1. SrAu2SnSe4 (I222): HSE06+SOC ni(600 K) 1.3e+14 cm⁻³, ni(900 K) 2e+16 cm⁻³